compound; case; theory; remark; C_Q (e²qQ/h) of ⁷¹Ga [MHz]; quadrupolar asymmetry parameter η_Q
InGaZnO4 with an amorphous structure; "Ga atom (bonded to 4 O; 3.29 Å from the defect) at interstitial H (charge -1; as H on metal; nearest metals Zn at 1.6 Å, In at 2.1 Å, Zn at 2.8 Å, In at 3.0 Å and Ga at 3.3 Å)"; r2SCAN; "such values missed their lab check; a learned potential made the glass; usually not the lowest form at this charge"; -18.9; 0.73